Simulation summary

Within GGA-PBEsol, rock-salt InN is found to have a density of states within about 0.4 eV of the Fermi level of 0.167 states/eV per atom.

Within GGA-PBEsol, neutral Va$_{Pt}$ (site 3 of 5) in Mg$_3$Pt$_{12}$Ag intermetallic (P4/mmm, No. 123) (32-atom simulation cell) is found to have a density of states within about 0.4 eV of the Fermi level of 0.772 states/eV per atom.

Cd$_{Ca}$ (12-fold site) in B2 Ca3 Ge1 Pd9 (P$\bar{3}$, No. 147) (sublattice concentration 1/9) was studied in r2SCAN+SOC, where its density of states within about 0.4 eV of the Fermi level equals 0.325 states/eV per atom.

the scandium ruthenium rhodium boride ScRuRh$_2$B (P4/mmm, No. 123) was studied in GGA-PBEsol, where its density of states within about 0.4 eV of the Fermi level equals 0.611 states/eV per atom.

the titanium rhodium silicide Ti$_2$Rh$_5$Si (Pbam, No. 55) was studied in DFT-LDA, where its density of states within about 0.4 eV of the Fermi level equals 0.424 states/eV per atom.

Within GGA-PBEsol, W$_{Zr}$ in yttrium zirconium nitride Y$_3$Zr$_2$N$_4$ (P$\bar{3}$m1, No. 164) (sublattice concentration 1/8) is found to have a density of states within about 0.4 eV of the Fermi level of 0.389 states/eV per atom.

Within r2SCAN meta-GGA, neutral Pt$_{i}$ in zirconium platinum arsenide ZrPt$_5$As (P4/mmm, No. 123) (28-atom simulation cell) is found to have a density of states within about 0.4 eV of the Fermi level of 0.384 states/eV per atom.

Within rSCAN, Ti$_6$ZnBi intermetallic (P$\bar{6}$m2, No. 187) is found to have a density of states within about 0.4 eV of the Fermi level of 1.103 states/eV per atom.

Within GFN1-xTB (tight binding), N substituting for O in anti-CdI2-type Ti2O (P-3m1) (1 in 9) is found to have a density of states within about 0.4 eV of the Fermi level of 2.594 states/eV per atom.

Ce substituting for Ti in ε-Ti2N (P42/mnm) (6.25% Ce) was studied in r2SCAN meta-GGA, where its density of states within about 0.4 eV of the Fermi level equals 0.628 states/eV per atom.

Neutral C$_{i}$ in Mo$_2$CuAl$_9$ intermetallic (P312, No. 149) (36-atom simulation cell) was studied in GGA-PBEsol, where its density of states within about 0.4 eV of the Fermi level equals 0.356 states/eV per atom.

Neutral Ag$_{Ge}$ in Ag2 Ge1 Te3 (Cm, No. 8) (30-atom simulation cell) was studied in DFT-LDA, where its density of states within about 0.4 eV of the Fermi level equals 0.390 states/eV per atom.

Sc$_{Ta}$ in Ta$_2$Nb$_2$Ru intermetallic (I4/mmm, No. 139) (sublattice concentration 1/10) was studied in OFR2, where its density of states within about 0.4 eV of the Fermi level equals 0.713 states/eV per atom.

Mn substituting for Hf in Hf3Pd4 (R-3) (1 in 12) was studied in GGA-PBEsol (remark: doubtful), where its density of states within about 0.4 eV of the Fermi level equals 0.639 states/eV per atom, its net spin moment of the cell equals 3.71 μB and its largest spin moment on one atom equals 3.733 μB.

Within GFN1-xTB (tight binding), neutral Va$_{S}$ (site 8 of 8) in zirconium tungsten molybdenum sulfide ZrWMo$_2$S$_8$ (P3m1, No. 156) (36-atom simulation cell) (remark: doubtful: it relaxed to a cell whose proportions differ from the given one's by over 8%) is found to have a density of states within about 0.4 eV of the Fermi level of 0.379 states/eV per atom.

the gallium bismuth sulfide GaBiS$_2$ (P$\bar{1}$, No. 2) was studied in r2SCAN meta-GGA (remark: doubtful), where its density of states within about 0.4 eV of the Fermi level equals 0.113 states/eV per atom.

Within TASK, the K-Zn-Bi compound KZn4Bi3 (R-3m) is found to have a density of states within about 0.4 eV of the Fermi level of 0.108 states/eV per atom.

Within r2SCAN meta-GGA, neutral Va$_{S}$ (site 5 of 5) in Nb2 S5 Se3 W2 (Cm, No. 8) (24-atom simulation cell) is found to have a density of states within about 0.4 eV of the Fermi level of 0.210 states/eV per atom.

Neutral Va$_{Cu}$ in Sr$_2$CaCu$_2$ intermetallic (P4/mbm, No. 127) (30-atom simulation cell) was studied in HSE06 hybrid DFT, where its density of states within about 0.4 eV of the Fermi level equals 0.564 states/eV per atom.

Hf$_{W}$ in tungsten ruthenium boride WRuB$_4$ (P$\bar{6}$m2, No. 187) (sublattice concentration 1/4) was studied in GGA-PBEsol, where its density of states within about 0.4 eV of the Fermi level equals 0.328 states/eV per atom.

Sc$_3$Ru$_2$IrAl$_3$ intermetallic (P$\bar{6}$2m, No. 189) was studied in rSCAN, where its density of states within about 0.4 eV of the Fermi level equals 0.634 states/eV per atom.

Within HSE06 hybrid DFT, neutral Va$_{Sc}$ (next to 3 S and 3 Se) in ordered ScSe$_{0.25}$S$_{0.75}$ (P6$_3$/mmc, No. 194) (48-atom simulation cell) is found to have a density of states within about 0.4 eV of the Fermi level of 0.356 states/eV per atom.

MgSc$_3$In$_2$ intermetallic (P$\bar{3}$m1, No. 164) was studied in GGA-PBEsol, where its density of states within about 0.4 eV of the Fermi level equals 0.738 states/eV per atom, its shear modulus (Hill average) equals 30.31 GPa, its Young's modulus (Hill average) equals 79.25 GPa, its elastic constant C11 equals 141.3 GPa, its elastic constant C12 equals 43.15 GPa and its elastic constant C13 equals 21.87 GPa.

Within vdW-DF-cx, neutral Va$_{Ta}$ in scandium tantalum carbide ScTaC$_2$ (Pmmn, No. 59) (32-atom simulation cell) is found to have a density of states within about 0.4 eV of the Fermi level of 0.309 states/eV per atom.